Simulation summary

Y3IrIn3Si2 in P-62m was studied in r2SCAN, where its reflectivity (450 nm) equals 52 %, its reflectivity (550 nm) equals 48 %, its reflectivity (633 nm) equals 51 % and its reflectivity (650 nm) equals 51 %.

FeCoPd3 in P21/m was studied in r2SCAN, where its Bader partial charge averaged over Fe sites equals 0.75 e, its Bader partial charge averaged over Co sites equals 0.34 e and its Bader partial charge averaged over Pd sites equals -0.36 e.

Within HSE06, triclinic C14H11FN2OS in P-1 is found to have a computed lowest direct bandgap of 3.35 eV and a computed SOC-corrected band gap of 3.31 eV.

Within r2SCAN, orthorhombic perovskite sodium antimonate is found to have an E above hull of 49 meV atom⁻¹, an E_coh per atom of 4.17 eV atom⁻¹, a theoretical density of 5.67 g/cm^3 and a ΔH_f (incl. SOC) of -1.731 eV atom⁻¹. Experimentally, NaSbO3 (brizziite, R-3) has a density of 4.82 g/cm³ (specific gravity).